DFT results

C12H16Cl2CuN4O2 (P-1, No. 2) / r²SCAN+rVV10 / electrons per atom (filled shells, C 2p): 2.6 / band centre from the valence band top (filled shells, C 2p): -5.54 eV / electrons per atom (filled shells, O 2p): 4.3 / band centre from the valence band top (filled shells, O 2p): -5.09 eV / electrons per atom (filled shells, Cl 3p): 5.6 / band centre from the valence band top (filled shells, Cl 3p): -1.75 eV
Ba5Hg2Sb4O2 (C2/m) / r²SCAN+rVV10 / electrons per atom (filled shells, Sb 5p): 4.3 / band centre from the Fermi level (filled shells, Sb 5p): -1.93 eV / electrons per atom (filled shells, O 2p): 5.3 / band centre from the Fermi level (filled shells, O 2p): -2.36 eV
O6 Ta1 Ti2 (P4_2nm, No. 102) / r²SCAN+U / electrons per atom (filled shells, Ti 3d): 1.9 / band centre from the valence band top (filled shells, Ti 3d): -4.65 eV / electrons per atom (filled shells, Ta 5d): 2.3 / band centre from the valence band top (filled shells, Ta 5d): -6.33 eV / electrons per atom (filled shells, O 2p): 4.9 / band centre from the valence band top (filled shells, O 2p): -4.94 eV
K2Ni(CO3)2·4H2O (P2_1/c, No. 14) / r²SCAN+U+rVV10 / electrons per atom (filled shells, C 2p): 1.4 / band centre from the valence band top (filled shells, C 2p): -5.94 eV / electrons per atom (filled shells, O 2p): 4.9 / band centre from the valence band top (filled shells, O 2p): -3.75 eV
Ni14CuGa (Amm2) / r²SCAN / electrons per atom (filled shells, Ni 3d): 8.8 / band centre from the Fermi level (filled shells, Ni 3d): -2.23 eV / electrons per atom (filled shells, Cu 3d): 9.7 / band centre from the Fermi level (filled shells, Cu 3d): -3.26 eV / electrons per atom (filled shells, Ga 4s): 1.3 / band centre from the Fermi level (filled shells, Ga 4s): -7.94 eV
Ru7IrO16 (Immm) / r²SCAN / electrons per atom (filled shells, Ru 4d): 6.0 / band centre from the Fermi level (filled shells, Ru 4d): -3.21 eV / electrons per atom (filled shells, Ir 5d): 6.6 / band centre from the Fermi level (filled shells, Ir 5d): -3.74 eV / electrons per atom (filled shells, O 2p): 4.8 / band centre from the Fermi level (filled shells, O 2p): -4.95 eV
Ti6IrBi2 (P-62m) / r²SCAN / electrons per atom (filled shells, Bi 6p): 3.8 / band centre from the Fermi level (filled shells, Bi 6p): -3.80 eV
Hf1 Ir1 Pd1 Zr1 (F-43m, No. 216) / r²SCAN / electrons per atom (filled shells, Pd 4d): 9.2 / band centre from the Fermi level (filled shells, Pd 4d): -4.01 eV
Co8 Ga1 Zr3 (P3m1, No. 156) / r²SCAN / electrons per atom (filled shells, Zr 4d): 3.2 / band centre from the Fermi level (filled shells, Zr 4d): -2.63 eV / electrons per atom (filled shells, Co 3d): 7.8 / band centre from the Fermi level (filled shells, Co 3d): -2.60 eV / electrons per atom (filled shells, Ga 4s): 1.2 / band centre from the Fermi level (filled shells, Ga 4s): -7.32 eV
Ag3 Br2 Cl6 Th1 (C2/m, No. 12) / r²SCAN+rVV10 / electrons per atom (filled shells, Ag 4d): 9.8 / band centre from the Fermi level (filled shells, Ag 4d): -2.64 eV / electrons per atom (filled shells, Th 6d): 2.0 / electrons per atom (filled shells, Th 5f): 0.6 / band centre from the Fermi level (filled shells, Th 5f): -2.38 eV / electrons per atom (filled shells, Br 4p): 5.4
Ac2 K3 O6 Y1 (C2/m, No. 12) / r²SCAN / electrons per atom (filled shells, K 3p): 6.0 / band centre from the valence band top (filled shells, K 3p): -12.60 eV / electrons per atom (filled shells, Y 4d): 1.2 / band centre from the valence band top (filled shells, Y 4d): -1.47 eV / electrons per atom (filled shells, Ac 6d): 1.2 / band centre from the valence band top (filled shells, Ac 6d): -1.55 eV
Sc6AgIn3 (P21/m) / r²SCAN / electrons per atom (filled shells, In 5p): 2.7 / band centre from the Fermi level (filled shells, In 5p): -2.24 eV